Calculated properties

the reaction CH2C* → CHC* + H* on Ru(0001); harmonic transition-state theory on optB88-vdW//rev-vdW-DF2 (remark: the same calculation in rev-vdW-DF2 missed its lab check on barriers); log10 of the forward rate constant in s⁻¹ (200 °C): 4.8; log10 of the forward rate constant in s⁻¹ (300 °C): 6.3; log10 of the forward rate constant in s⁻¹ (400 °C): 7.4; log10 of the backward rate constant in s⁻¹ (300 °C, per site at unit coverages): 5.4
elementary step MoO(OH)F₂* + * → MoO₂F₂* + H* on Mo(110); harmonic transition-state theory on optB88-vdW//rev-vdW-DF2 (remark: the same calculation in rev-vdW-DF2 missed its lab check on barriers); log10 of the forward rate constant in s⁻¹ (200 °C): 6.4; log10 of the forward rate constant in s⁻¹ (300 °C): 7.6; log10 of the forward rate constant in s⁻¹ (400 °C): 8.4; log10 of the backward rate constant in s⁻¹ (300 °C, per site at unit coverages): -2.1